Task: estimate the r2SCAN result for a vanadium dopant on a Cr site in C15 NbCr2 (space group Fd-3m) (on 1 of 16 sublattice sites).
Answer: density of states within about 0.4 eV of the Fermi level 0.958 states/eV per atom

Q: What does r2SCAN give for a F dopant on an O site (next to 2 W) in WTiO4 (space group Pmc2_1) (on 1 of 16 sublattice sites) (remark: doubtful: the average over energy may be far from the value at the Fermi level itself, and can even change the other way)?
A: The density of states within about 0.4 eV of the Fermi level is 0.314 states/eV per atom.

Q: What does HSE06 give for Cu substituting for Pt in SrPtAl6 (space group P4/mmm) (1 in 4)?
A: The density of states within about 0.4 eV of the Fermi level is 0.237 states/eV per atom.

Task: estimate the HISS result for a neutral Al-on-Nb antisite (site 2 of 2) in Ti3Nb2Ru6Al (space group Pmm2) (supercell size: 24 atoms).
Answer: density of states within about 0.4 eV of the Fermi level 0.106 states/eV per atom

Q: What does HSE06 give for Ta2NbMo9 (space group Immm)?
A: The density of states within about 0.4 eV of the Fermi level is 0.412 states/eV per atom and the energy of mixing from NbMo3 and TaMo3 in the Fm-3m structure is -0.139 meV/atom.

Task: estimate the LDA result for a Hg dopant on an In site in Y5InGa2 (space group Fmmm) (on 1 of 4 sublattice sites).
Answer: density of states within about 0.4 eV of the Fermi level 1.082 states/eV per atom

Q: What does optPBE-vdW give for a Hg dopant on an In site in HfCoPtIn (space group R3m) (on 1 of 8 sublattice sites)?
A: The density of states within about 0.4 eV of the Fermi level is 0.564 states/eV per atom, the net spin moment of the cell is 0.051 μB and the largest spin moment on one atom is 1.172 μB.

Task: estimate the rev-vdW-DF2 result for TaNbAgF12 (space group P1).
Answer: density of states within about 0.4 eV of the Fermi level 0.212 states/eV per atom and energy of mixing from Ta2AgF12 and Nb2AgF12 in the P-1 structure -0.070 meV/atom

Q: What does r2SCAN give for the neutral Cu interstitial in RaCoTeO6 (space group P312) (supercell size: 27 atoms)?
A: The density of states within about 0.4 eV of the Fermi level is 0.200 states/eV per atom, the spin polarisation near the Fermi level is -79.86 %, the net spin moment of the cell is 2.001 μB and the largest spin moment on one atom is 0.560 μB.

Task: estimate the PBEsol result for a Cr dopant on a W site in inverse trirutile WV2O6 (on 1 of 4 sublattice sites).
Answer: density of states within about 0.4 eV of the Fermi level 0.520 states/eV per atom, spin polarisation near the Fermi level 53.27 %, net spin moment of the cell 15.26 μB and largest spin moment on one atom 2.297 μB

Task: estimate the r2SCAN+SOC result for the neutral H interstitial in Ca6LaTe8 (space group I4/mmm) (supercell size: 30 atoms).
Answer: density of states within about 0.4 eV of the Fermi level 0.247 states/eV per atom

Q: What does HSE12s give for ordered RhAs0.5Sb0.5 (space group P2_1/c)?
A: The density of states within about 0.4 eV of the Fermi level is 0.318 states/eV per atom.